transition-state theory on rev-vdW-DF2//r2SCAN+rVV10 gives 1,3-diisopropylimidazol-2-ylidene adsorbed on bare W(110) surface (10 Pa gas pressure, 1.13 nm² cell) (remark: this method missed its lab check on desorption) a log10 of the equilibrium fractional coverage by the intact molecule, ignoring reactions (250 °C) of 0.0.
transition-state theory on rev-vdW-DF2//r2SCAN+rVV10 predicts that the reaction O-H* + RuO4 → O-RuO3(OH)* at a full inhibitor layer of trimethoxy(propyl)silane (bound by Si(nPr)(OMe)3 + H* → SiC5H13O2* + CH4O; 2.8 per nm²) on amorphous SiO2 with 4.1 OH per nm² (1.45 nm² cell, gas at 10 Pa) (remark: not checked against measurements; an unconfirmed saddle; one patch of a glass that a learned potential made; the slab has a lower form; with estimated vibrations) has a log10 of the rate constant of the reaction from the adsorbed state in s⁻¹ (250 °C) of -6.3.
harmonic transition-state theory on rev-vdW-DF2 predicts that Ni(tmeda)Cl2 + AlI2 → Ni(tmeda)Cl + AlClI2 with each species adsorbed on Al/Ni-terminated NiAl(110) (tmeda: tetramethylethylenediamine) (remark: this method missed its lab check on barriers; a pose with a barely broken bond is lower; further bonds break past the saddle) has a log10 of the backward rate constant in s⁻¹ (300 °C, per site at unit coverages) of 2.2.
scalar-relativistic MP2 predicts that a single gas-phase pair of neutral Ga and Pd atoms (lowest electronic state found, relative to the separated-atom limit) (remark: not checked against measurements) has an interaction energy (1.3 Å apart) of 35.79 eV, an interaction energy (1.4 Å apart) of 20.98 eV, an interaction energy (1.5 Å apart) of 11.65 eV, an interaction energy (1.6 Å apart) of 5.740 eV, an interaction energy (1.8 Å apart) of -0.234 eV and an interaction energy (2 Å apart) of -2.287 eV.
HSE06 on r2SCAN geometries gives an O atom (bonded to 2 In and 1 Zn; 2.90 Å from the defect) at interstitial H (charge -1; as H on metal; nearest metals Zn at 1.6 Å, In at 2.1 Å, In at 3.1 Å, In at 3.6 Å and Zn at 3.6 Å) in amorphous In-Zn oxide (In:Zn = 2:1) (remark: such values missed their lab check; a learned potential made the glass; usually not the lowest form at this charge) a quadrupole coupling C_Q of ¹⁷O of 5.73 MHz.
HSE06 on r2SCAN+rVV10 geometries gives layered hexagonal (held flat) ZnO with Mg on 50% of the cation sites, with the dopants confined to every second basal plane (stress-free, Zn24Mg24O48 cell) (remark: this method missed its lab check) a computed band gap (counting any defect levels) of 3.0 eV.
a collision-limit estimate on ωB97M-V//PBE0-D3(BJ) gives the gas-phase reaction SnH(NMe2)3 → Sn(NMe2)3 + H (remark: not checked against measurements) a log10 of an upper bound on the high-pressure rate constant in s⁻¹ (200 °C) of -15.3, a log10 of an upper bound on the high-pressure rate constant in s⁻¹ (300 °C) of -9.7 and a log10 of an upper bound on the high-pressure rate constant in s⁻¹ (400 °C) of -5.8.
r2SCAN+rVV10 predicts that the reaction B-N + H2 → B-H + H-N of one molecule with one B-N bond in SiBCN (amorphous, 8 at% H, model formula Si28B24N54C8H10) (at one 1.55 Å bond picked for a low transition state, with the attacked B bonded to 3 N, and the leaving N to 2 B and 1 Si at angles of 105° and 118° to the bond, in the product) (remark: the glass is a bond-switching model) has a distance from the attacked B to the leaving N of 2.90 Å, a distance from the attacked B to the molecule's attacking H of 1.20 Å, a distance from the molecule's attacking H to the transferred H of 1.87 Å and a distance from the leaving N to the transferred H of 1.02 Å.
r2SCAN meta-GGA gives O interstitial in amorphous In-Ga-Zn-O (In:Ga:Zn = 5:1:6) (site geometry at q = 0: peroxide, O(1)–Zn 2.04 Å, O(1)–In 2.22 Å, O(2)–In 2.36, 2.44, 2.47 Å) (remark: a learned potential made the glass; not checked against measurements, and a related check on crystals missed; a single hole may be bound too weakly; one site in one model; includes a lasting rearrangement of the glass) an effective correlation energy U of -0.63 eV.
B2GP-PLYP-D3(BJ)//ωB97X-D3(BJ) predicts that gaseous WBr3 (name: tungsten tribromide) (remark: not checked against measurements) has a vertical ionization energy of 7.97 eV, a vertical electron affinity of 1.55 eV, an adiabatic electron affinity of 1.95 eV and an anion vertical detachment energy of 2.55 eV.
DFT (PBEsol) predicts that a 3-atom Ru cluster on monolayer MoS2 (unreacted with the surface) (remark: the same calculation in r2SCAN+rVV10 missed its lab check) has an energy of the heaped or upright form less the flat-lying form of 1.05 eV.
rev-vdW-DF2 predicts that AlMe2Cl adsorbed on bare tetragonal W2N(001), of the β-Mo2N type (molecular adsorption, coverage 0.68 nm⁻²) (remark: the surface is metastable, as it has a lower form) has a shortest bond from adsorbate Al to surface W of 2.60 Å.
r2SCAN+rVV10//rev-vdW-DF2 gives SiO adsorbed on Si-terminated tetragonal WSi2(112) (remark: the same calculation in rev-vdW-DF2 missed its lab check) an adsorption energy (negative if bound) of -2.81 eV and a formation energy (against H2O(g), SiH4(g) and H2(g)) of -1.06 eV.
r2SCAN meta-GGA predicts that F_O in a-InGaZnO4 (cooling rate 270 K/ps) (charge -1, as a fluoride ion, with two electrons trapped near it, with F bonded to Ga at 1.88 Å, Zn at 2.11 Å, Zn at 2.18 Å) (remark: a learned potential made the glass; in a larger cell the conduction band may take its electrons) has a highest harmonic wavenumber of the defect's atoms, with the host held of 482 cm-1 and a Bader charge of that F of -0.80 e.
scalar-relativistic Hartree-Fock predicts that an isolated pair of neutral Cr and Ga atoms (lowest electronic state found, relative to the separate atoms) (remark: not checked against measurements) has an interaction energy (0.6 Å apart) of 653.5 eV, an interaction energy (0.7 Å apart) of 384.5 eV, an interaction energy (0.8 Å apart) of 241.5 eV, an interaction energy (0.9 Å apart) of 156.9 eV, an interaction energy (1 Å apart) of 102.0 eV and an interaction energy (1.1 Å apart) of 66.44 eV.
r2SCAN meta-GGA predicts that diffusion of interstitial magnesium in nickel monosilicide (space group Pnma, no. 62) (c > a > b) has a Bader charge of Mg (at the transition state) of 1.59 e, a magnetic moment of Mg (at the transition state) of 0.0 μB, a relaxation volume (at the transition state) of 21.2 Å³, a shortest Mg-Ni distance (at the transition state) of 2.29 Å and a shortest Mg-Si distance (at the transition state) of 2.41 Å.
one-shot HSE06 on r2SCAN+rVV10 orbitals and geometries predicts that an isolated slab with 6 metal-atom layers built from bulk P21/c HfO2 in the (010) orientation (substitutional NH on O sites, 2 per side per 26 Å² cell) (remark: this method missed its lab check; sensitive to the arrangement of H; the k-mesh can miss a band edge) has an ionisation energy (from the bulk band edge, mean of both faces) of 6.53 eV.
CCSD(T)//PBE0-D3(BJ) gives the gas-phase reaction Si(CH3)3(OC(CH3)(CHC(CH3)(O))) → Si(CH3)(OC(CH3)(CHC(CH3)(O))) + C2H6 (remark: not checked against measurements) a reaction enthalpy at 298 K of 144.2 kJ/mol.
rev-vdW-DF2//PBE0-D3(BJ) gives the gas-phase reaction Si(CH3)3(OC(CF3)(CHC(CF3)(O))) → Si(CH3)(OC(CF3)(CHC(CF3)(O))) + C2H6 (remark: not checked against measurements; a ground state's spin is unsure) a reaction enthalpy at 298 K of 154.8 kJ/mol.
HSE06 ΔSCF on r2SCAN+rVV10 geometries gives a C atom (bonded to H and 2 C; C-C 1.39 to 1.40 Å; one of 2 alike) of gaseous trimethoxy(phenyl)silane (SiPh(OMe)3) (molecule in isolation) a core-level C 1s binding energy (from the vacuum level, calibrated to one measured line) of 290.12 eV and a core-level C 1s binding-energy shift (relative to C bonded to 4 H in gaseous CH4) of -0.72 eV.
ωB97M-V/SMD//B3LYP-D4 gives the Ge–Si oxidation reaction between HO2⁻ and the Ge(SiH3)3–SiH3 molecular cluster model of SiGe in aqueous solution (stepwise oxidation mechanism, 3 additional explicit waters, etchant concentration 1 mol/L) (remark: this method missed its lab check; the vibrations don't confirm a saddle) an electronic energy of the first transition state relative to the separated reactants (Si-O forms) of -24.9 kJ/mol.
HSE06 on r2SCAN geometries predicts that an O vacancy holding one H (charge 0; as H on metal; the missing O was bonded to 1 In and 2 Ga; nearest metals Ga at 1.8 Å, Ga at 2.0 Å, In at 2.1 Å, Ga at 3.6 Å and Ga at 3.6 Å) in a-In-Ga-O (cation ratio In:Ga = 1:5) (remark: not checked against measurements; a learned potential made the glass; it may ionize in a larger cell; this form is never the stable one in HSE06) has a standard deviation of the whole ESR pattern from In, Ga and H hyperfine splittings of 161.6 mT, a standard deviation of the whole ESR pattern from In, Ga and H hyperfine splittings (without the nucleus that adds most) of 23.1 mT and a participation ratio of the spin (as a share of a cell of about 180 atoms) of 0.020.
r2SCAN+rVV10 predicts that tin adatom on a free-standing trigonal-prismatic (2H) MoTe2 monolayer (remark: such values missed their lab check) has a transition level above valence band (+2/+1) of -0.18 eV, a transition level below conduction band (+2/+1) of 1.36 eV, a transition level relative to the vacuum level (+2/+1) of -5.26 eV, a transition level above valence band (+1/0) of 0.45 eV, a transition level below conduction band (+1/0) of 0.72 eV and a transition level relative to the vacuum level (+1/0) of -4.62 eV.
transition-state theory on optB88-vdW//r2SCAN+rVV10 gives MoO2Cl2 adsorbed on a full inhibitor layer of butanal (bound by butanal → C4H7O* + H*; 3.8 per nm²) on clean C54-TiSi2(001) (supercell area of 1.57 nm²) (remark: not checked against measurements; other bonds change too; the reference layer relaxed to a lower form; the slab has a lower form; with estimated vibrations) a Arrhenius activation energy of molecular desorption (400 °C) of 1.80 eV, a log10 of the rate constant of molecular desorption in s⁻¹ (250 °C) of 0.5, a log10 of the rate constant of molecular desorption in s⁻¹ (400 °C) of 4.4 and a log10 of the rate constant of molecular desorption in s⁻¹ (550 °C) of 6.8.